First-principles data

beryllium chloride (P-3m1), +1.6% axial strain in the [1-100] direction; PBE+D3(BJ) (remark: doubtful); c lattice constant 5.748 angstrom
PtNi3Cu2Al4 (P3m1), under biaxial strain of +0.5% in the (10-10) plane; PBEsol; c lattice constant 9.859 angstrom; D_calc 7.351 g/cm³; average nearest-neighbour interatomic distance 2.393 angstrom; minimum first-shell coordination distance d_min of Pt 2.528 angstrom; maximum first-shell bond length around platinum 2.778 angstrom; strain component in the direction normal to (10-10) -0.484 %
La2SSe2 (P-6m2), -0.5% biaxial strain in the (10-10) plane; PBE; c lattice constant 9.390 angstrom; D_calc 4.446 g/cm³; average nearest-neighbour interatomic distance 2.916 angstrom; minimum first-shell coordination distance d_min of La 2.676 angstrom; maximum first-shell bond length around lanthanum 3.153 angstrom; strain component in the direction normal to (10-10) 0.529 %
Sr2TiSnO6 (P4/m), under biaxial strain of -2.25% in the (110) plane; PBE; c lattice constant 3.983 angstrom; D_calc 5.757 g/cm³; average nearest-neighbour interatomic distance 2.098 angstrom; minimum first-shell coordination distance d_min of Ti 1.924 angstrom; strain component in the direction normal to (110) 1.554 %
MgZn5O6 (P3m1), under biaxial strain of +3% in the (10-10) plane; PBEsol; c lattice constant 16.06 angstrom; D_calc 5.085 g/cm³; average nearest-neighbour interatomic distance 1.989 angstrom; minimum first-shell coordination distance d_min of Mg 1.972 angstrom; maximum first-shell bond length around magnesium 2.010 angstrom; strain component in the direction normal to (10-10) -3.293 %
Ag2ZnIn2S5 (P3m1); PBE+D3(BJ) (remark: doubtful); c lattice constant 35.75 angstrom
TiWC (P3m1), under biaxial strain of -2% in the (10-10) plane; r2SCAN; c lattice constant 4.724 angstrom; D_calc 11.04 g/cm³; average nearest-neighbour interatomic distance 2.097 angstrom; minimum first-shell coordination distance d_min of Ti 2.088 angstrom; maximum first-shell bond length around titanium 2.124 angstrom; strain component in the direction normal to (10-10) 1.529 %
ZrMoN2 (P-6m2), under biaxial strain of +2% in the (10-10) plane; r2SCAN; c lattice constant 5.813 angstrom; D_calc 7.939 g/cm³; average nearest-neighbour interatomic distance 2.184 angstrom; minimum first-shell coordination distance d_min of Mo 2.134 angstrom; maximum first-shell bond length around molybdenum 2.165 angstrom; strain component in the direction normal to (10-10) -1.497 %
Ba4ZrTiSn2O12 (I4/mmm), under biaxial strain of +1% in the (100) plane; PBEsol; c lattice constant 16.56 angstrom; D_calc 6.599 g/cm³; average nearest-neighbour interatomic distance 2.209 angstrom; minimum first-shell coordination distance d_min of Ti 2.000 angstrom; maximum first-shell bond length around titanium 2.002 angstrom; strain component in the direction normal to (100) -0.626 %
InGa3C3 (P-6m2); PBEsol; c lattice constant 9.756 angstrom; D_calc 6.133 g/cm³
tetragonal potassium niobate, +2% axial strain in the [100] direction; PBEsol; c lattice constant 4.032 angstrom; D_calc 4.624 g/cm³; average nearest-neighbour interatomic distance 2.106 angstrom; minimum first-shell coordination distance d_min of K 2.779 angstrom; maximum first-shell bond length around potassium 2.926 angstrom; average strain perpendicular to the loading direction -0.456 % [measured: unstrained KNbO3 (distorted perovskite, Amm2): density 4.62 g/cm³; unstrained KNbO3 (tetragonal perovskite, P4mm): a = 4.002, c = 4.064 Å]
Mn2CoNi (P4/mmm); PBE (remark: doubtful); c lattice constant 5.765 angstrom